Computed values

With r2SCAN, we obtain for ThCd2 (P6/mmm) a reflectance at 450 nm of 63 %, a reflectance at 550 nm of 75 %, a reflectance at 633 nm of 70 % and a reflectance at 650 nm of 69 %.
With r2SCAN, we obtain for SrRhAg (Imma) a reflectance at 450 nm of 51 %, a reflectance at 550 nm of 55 %, a reflectance at 633 nm of 56 % and a reflectance at 650 nm of 56 %.
Calculations on LaScIr2Ga2 (P-3m1) with r2SCAN yield a reflectance at 450 nm of 50 %, a reflectance at 550 nm of 59 %, a reflectance at 633 nm of 58 % and a reflectance at 650 nm of 58 %.
With r2SCAN, we obtain for Zr5InPb3 (P63/mcm) a reflectance at 450 nm of 46 %, a reflectance at 550 nm of 47 %, a reflectance at 633 nm of 51 % and a reflectance at 650 nm of 52 %.
Calculations on Ir3Ga7 (Im-3m) with r2SCAN yield a reflectance at 450 nm of 35 %, a reflectance at 550 nm of 28 %, a reflectance at 633 nm of 35 % and a reflectance at 650 nm of 40 %.
With r2SCAN, we obtain for Ca4AlSi3 (Pmm2) a reflectance at 450 nm of 42 %, a reflectance at 550 nm of 42 %, a reflectance at 633 nm of 39 % and a reflectance at 650 nm of 39 %.
Calculations on SrZn5 (P6/mmm) with r2SCAN yield a reflectance at 450 nm of 67 %, a reflectance at 550 nm of 65 %, a reflectance at 633 nm of 61 % and a reflectance at 650 nm of 61 %.
Calculations on Mo12AlGe3 (Pmmm) with r2SCAN yield a reflectance at 450 nm of 59 %, a reflectance at 550 nm of 58 %, a reflectance at 633 nm of 59 % and a reflectance at 650 nm of 59 %.
With r2SCAN, we obtain for SrMg (C2/m) a reflectance at 450 nm of 59 %, a reflectance at 550 nm of 62 %, a reflectance at 633 nm of 70 % and a reflectance at 650 nm of 70 %.
Calculations on CrPd4PtP (P4/mmm) with r2SCAN yield a reflectance at 450 nm of 55 %, a reflectance at 550 nm of 60 %, a reflectance at 633 nm of 60 % and a reflectance at 650 nm of 59 %.
Calculations on ZrPtAl2 (Cmcm) with r2SCAN yield a reflectance at 450 nm of 49 %, a reflectance at 550 nm of 55 %, a reflectance at 633 nm of 55 % and a reflectance at 650 nm of 55 %.
Calculations on Mg2NbIn4 (I4/mmm) with r2SCAN yield a reflectance at 450 nm of 57 %, a reflectance at 550 nm of 49 %, a reflectance at 633 nm of 47 % and a reflectance at 650 nm of 47 %.
With r2SCAN+rVV10, we obtain for La3BiTe2 (P-3m1) a reflectance at 450 nm of 30 %, a reflectance at 550 nm of 27 %, a reflectance at 633 nm of 28 % and a reflectance at 650 nm of 27 %.
Calculations on Ba2PdAu3 (Pmm2) with r2SCAN yield a reflectance at 450 nm of 37 %, a reflectance at 550 nm of 39 %, a reflectance at 633 nm of 41 % and a reflectance at 650 nm of 42 %.
Calculations on Fe2TiAl (P4/mmm) with r2SCAN yield a reflectance at 450 nm of 50 %, a reflectance at 550 nm of 50 %, a reflectance at 633 nm of 49 % and a reflectance at 650 nm of 50 %.
Calculations on La8As3Te4S (R-3m) with r2SCAN+rVV10 yield a reflectance at 450 nm of 26 %, a reflectance at 550 nm of 24 %, a reflectance at 633 nm of 16 % and a reflectance at 650 nm of 14 %.